When Ge1 Pa1 Rh1 (Pnma) is calculated with r²SCAN, the shear modulus of elasticity is 46 GPa and the Young's modulus is 124 GPa.